Compound  Space group  Functional  Bi 6s orbital occupancy per atom  Barycentre of the filled part of the Bi 6s band referenced to the Fermi energy [eV]  Bi 6p orbital occupancy per atom  Barycentre of the filled part of the Bi 6p band referenced to the Fermi energy [eV]  Ti 3d orbital occupancy per atom  Barycentre of the filled part of the Ti 3d band referenced to the Fermi energy [eV]
Bi3TiO7  C2221  r2SCAN meta-GGA  1.7  -8.53  1.2  -4.35  1.9  -3.44